DFT results

Compound  Symmetry  Case  Method  Remark  Result
Ru₇Ti  #42  -  GFN1-xTB (tight binding)  -  mean atomic volume 14.2 Å3/atom
ZnMg₂O₃  #129  -1.5% [100] uniaxial strain  r²SCAN  -  E_strained − E_unstrained 2.043 meV atom⁻¹; σ_uniaxial (tensile > 0) -4.535 GPa
CoIrW₂  #139  fixed W₂IrRh cell  vdW-DF-cx  -  electronic density of states near the Fermi level (within about 0.2 eV) 0.530 states/eV per atom; average electron speed at the Fermi level 5.994 10⁵ m/s; largest single-site spin moment (m_max) 0.000 μ_B
AlTaMoC  #186  -  GGA-PBEsol  -  elastic constant C33 334.7 GPa; elastic constant C44 157.6 GPa; ν (Hill average) 0.234; polycrystalline longitudinal sound velocity 6.269 km/s; transverse acoustic velocity vT in polycrystalline form 3.692 km/s; θD from the mean sound velocity 510.4 K
Mg3CdZn2O6  P3m1  -  SevenNet-l3i5 (machine-learned potential)  without LO-TO splitting  maximum zone-center phonon frequency (no LO-TO splitting) 594 cm-1
stannite-type copper zinc germanium sulfide  -  -  MACE-MPA-0+D3(BJ) (machine-learned potential)  -  mean atomic volume 18.4 Å3/atom
SnAu₂S₂Se  #36  -  GGA-PBEsol  -  mean atomic volume 25.8 Å3/atom
CuK₂As  #63  -  r²SCAN  -  computed band-gap energy 1.36 eV
Zn2SnSiAs4  I-42m  +1.6% biaxial strain in the (001) plane  HSE  -  computed lowest direct bandgap 0.628 eV; E_strained − E_unstrained 4.007 meV atom⁻¹; average in-plane stress (tensile positive) 1.675 GPa
CaSrBaF₆  #44  -  TASK  -  me* 2.13 m_e
Al₃Ag  #63  -  r²SCAN  -  lattice parameter a 8.011 angstrom; b lattice parameter 8.018 angstrom; length of lattice vector c 4.081 angstrom; density 4.785 g cm⁻³; average nearest-neighbor distance 2.798 angstrom
RhRbS₂  #160  -  PET-MAD-S 1.6+D3(BJ) (machine-learned potential)  -  K0 71 GPa